θ-aluminium oxide (C2/m), (001) surface, slab thickness = 21.9 Å by DFT-LDA (remark: doubtful: it includes the strain energy of another functional's geometry) -> surface energy per unit area 2.2 J/m² [expt.: Al2O3 (phase not stated): mean surface energy = 0.905 J/m² (face)]